We ran HSE06 on r²SCAN+rVV10 geometries on polar orthorhombic (Pca21) Hf$_{0.5}$Zr$_{0.5}$O$_2$ with In on 3.12% of the cation sites and Ta on 3.12% of the cation sites (unstressed, one Hf$_{15}$Zr$_{15}$InTaO$_{64}$ SQS, +P to −P along the lowest unconstrained path located, 32 f.u. switched) (remark: not checked against measurements) and found that its polarisation switching barrier is 54.4 meV per formula unit.